PtTa2S4Se2 (C2/m), at 3 GPa
functional: DFT (LDA)
density of states within about 0.2 eV of the Fermi level: 0.154 states/eV per atom

cubic PtFe2 (No. 227), spins parallel
functional: DFT (LDA)
density of states within about 0.2 eV of the Fermi level: 0.975 states/eV per atom
largest spin moment on one atom: 2.042 μB

triclinic PbAg2CaSSe3 (No. 1), at 1 GPa
functional: DFT (r2SCAN)
density of states within about 0.2 eV of the Fermi level: 0.455 states/eV per atom

A15 SnV3, -1.5% biaxial strain in the (111) plane, other dimensions held
functional: DFT-PBEsol
remark: doubtful: the average over energy may be far from the value at the Fermi level itself, and can even change the other way
density of states within about 0.2 eV of the Fermi level: 1.569 states/eV per atom